First-principles data

r²SCAN+SOC run on calcium zirconium borate (R3̄, #148), electrons as charge carriers finished: Seebeck coefficient at 900 K (doping 1e+18 per cm³) = -801 μV/K, Seebeck coefficient at 900 K (doping 1e+19 per cm³) = -602 μV/K, Seebeck coefficient at 900 K (doping 1e+20 per cm³) = -404 μV/K, Seebeck coefficient at 900 K (doping 1e+21 per cm³) = -207 μV/K
HSE06+SOC run on C4H7ClN2Na2O4S (Imma), holes finished: Seebeck coefficient at 900 K (doping 1e+18 per cm³) = 729 μV/K, Seebeck coefficient at 900 K (doping 1e+19 per cm³) = 531 μV/K, Seebeck coefficient at 900 K (doping 1e+20 per cm³) = 332 μV/K, Seebeck coefficient at 900 K (doping 1e+21 per cm³) = 129 μV/K